Computed values

Cd$_3$S$_4$Sn [P4/mmm], antimony-on-sulfur substitution (next to 5 Cd and 1 Sn), 1/16 substitution
functional: HSE06
DOS near E$_F$ (about ±0.4 eV): 0.096 states/eV per atom

BaGa$_2$Pt$_2$ [I4/mmm], lanthanum-on-barium substitution, 1/5 substitution
functional: HSE06
DOS near E$_F$ (about ±0.4 eV): 0.482 states/eV per atom

Bi$_2$FeO$_6$ [P4$_2$/mnm]
functional: MVS
DOS near E$_F$ (about ±0.4 eV): 0.317 states/eV per atom
spin polarization near the Fermi level: 5.45 %
largest single-site spin moment (m$_{max}$): 3.472 μ_B

Au$_2$PdZn$_5$ [C2/m], indium-on-palladium substitution, 1/4 substitution
functional: HSE06
DOS near E$_F$ (about ±0.4 eV): 0.200 states/eV per atom

AuNi$_4$Yb [F$\bar{4}$3m]
functional: PBEsol
remark: doubtful
DOS near E$_F$ (about ±0.4 eV): 3.013 states/eV per atom

RhCoCuAl₃ [No. 5]
functional: r²SCAN
DOS near E$_F$ (about ±0.4 eV): 0.438 states/eV per atom

FePdAl2 [P4/mmm]
functional: AM05
DOS near E$_F$ (about ±0.4 eV): 0.435 states/eV per atom

IrMo$_8$Ni$_2$Pt$_4$Ru [Imm2]
functional: r²SCAN
DOS near E$_F$ (about ±0.4 eV): 0.881 states/eV per atom
Mo$_4$RuPt$_2$Ni–Mo$_4$IrPt$_2$Ni mixing energy (Amm2 endmembers as reference): 0.034 meV/atom

Hf$_2$Ir$_9$Zr [P4/mmm]
functional: HSEsol
DOS near E$_F$ (about ±0.4 eV): 0.498 states/eV per atom

CrFe$_3$Ta$_2$ [R$\bar{3}$m], neutral iron-on-chromium antisite defect, 24 atoms per supercell
functional: r²SCAN
DOS near E$_F$ (about ±0.4 eV): 0.809 states/eV per atom
spin polarization near the Fermi level: 23.06 %
M$_{tot}$ per cell: 29.7 μ_B
largest single-site spin moment (m$_{max}$): 2.466 μ_B

famatinite-type AsCu$_3$Se$_4$, boron-on-copper substitution (site 1 of 2), 1/12 substitution
functional: r²SCAN
DOS near E$_F$ (about ±0.4 eV): 0.408 states/eV per atom

Ba5Bi3 [P63/mcm], Cs substituting for Ba (14-fold site), 1 in 20
functional: r²SCAN+D3(BJ)-ATM
DOS near E$_F$ (about ±0.4 eV): 0.365 states/eV per atom